The reaction N-H* + Ru(EtCp)2 → N-Ru(EtCp)* + EtCpH (Ru(EtCp)2 = bis(ethylcyclopentadienyl)ruthenium) at a full inhibitor layer of CF3COOH (bound by CF3COOH + NH2* → C2O2F3* + NH3; 3.4 per nm²) on amorphous Si₃N₄ with 4.3×10¹⁴ cm⁻² NH₂ and 4.3×10¹⁴ cm⁻² NH (1.16 nm² cell) was studied in ωB97M-V//r2SCAN+rVV10 (remark: not checked against measurements; its edge-sharing tetrahedra may be unusually reactive; one patch of a glass that a learned potential made; the slab has a lower form), where its transition-state energy (relative to the separated reactants) equals 3.50 eV, its activation barrier (from the adsorbed state) equals 4.33 eV, its shift of the transition-state energy by the inhibitor (inhibited less uninhibited surface, each at its best site) equals 1.51 eV, its reaction energy (from the separated reactants to the adsorbed products) equals 2.20 eV and its reaction energy (from the separated reactants to the separated products) equals 2.96 eV. The reaction Si-O + H2O → Si-OH + H-O of one molecule with one Si-O bond in SiO₂ glass (at one 1.65 Å bond picked for a low product, with the attacked Si bonded to 4 O, and the leaving O to 2 Si at an angle of 157° to the bond) was studied in r2SCAN on r2SCAN+rVV10 geometries (remark: barely checked against measurements; a learned potential made the glass; probably about 0.2 eV too low, to judge by coupled cluster on molecules), where its transition-state energy (relative to the free gas and the empty glass) equals 0.58 eV and its activation barrier (from the molecule's lowest state beside the bond) equals 0.47 eV. Within r2SCAN+rVV10, the reaction Mo(CO)6 → Mo(CO)5* + CO at a full inhibitor layer of acetylacetone (enol) (bound by Hacac + OH* → C5H7O2* + H2O; 3.6 per nm²), less one molecule per cell, on amorphous Al₂O₃ with 7.2 OH per 100 Å² of surface (1.11 nm² cell) (remark: not checked against measurements; one patch of a glass that a learned potential made; the slab has a lower form) is found to have a transition-state energy (relative to the separated reactants) of 1.15 eV, an activation barrier (from the adsorbed state) of 1.65 eV, a reaction energy (from the separated reactants to the adsorbed products) of 0.89 eV and a reaction energy (from the separated reactants to the separated products) of 0.72 eV. Within optB88-vdW//r2SCAN+rVV10, the reaction [C5H7O2]* + Hf(OtBu)4 → OtBu* + [C5H7O2]Hf(OtBu)3* (Hf(OtBu)4 = tetrakis(tert-butoxo)hafnium) at a full inhibitor layer of acetylacetone (enol) (bound by Hacac → C5H7O2* + ½ H2; 2.7 per nm²) on bare W(110) surface (1.48 nm² cell) (remark: not checked against measurements; from a constrained structure, not a true saddle) is found to have a transition-state energy (relative to the separated reactants) of 4.73 eV and an activation barrier (from the adsorbed state) of 5.86 eV. The reaction HfCl4 → HfCl3* + Cl* at a full inhibitor layer of N,N-dimethylaniline (bound by PhNMe2 → C8H10N* + ½ H2; 1.9 per nm²), less one molecule per cell, on bare Ru(0001) surface (1.57 nm² cell) was studied in rev-vdW-DF2//r2SCAN+rVV10 (remark: not checked against measurements; from a constrained structure, not a true saddle), where its transition-state energy (relative to the separated reactants) equals -2.74 eV, its activation barrier (from the adsorbed state) equals 0.05 eV and its shift of the transition-state energy by the inhibitor (inhibited less uninhibited surface, each at its best site) equals -0.41 eV.